According to r2SCAN ΔSCF on r2SCAN+rVV10 geometries, a Hf atom (in C6H16HfN2; bonded to 2 N, and to 3 O of the surface) of the adsorbed product of the step O-H* + O-Hf(NEtMe)3* → (O)2Hf(NEtMe)2* + HNEtMe (earlier: Hf(NEtMe)4 binds at O-H and loses NEtMe as HNEtMe) on hydroxylated monoclinic HfO2(-111) surface (2.3 terminal OH/nm², 2.3 bridging OH/nm²) (at a coverage of 0.76/nm²) (remark: its lab check passed, but had no case like this; its calibration, in a metal, may not carry over; the product may have lower forms; less sure for a transition metal in a compound) has a core-level Hf 4f7/2 binding energy (from the vacuum level of the adsorbate-free surface, calibrated to one measured line) of 20.57 eV.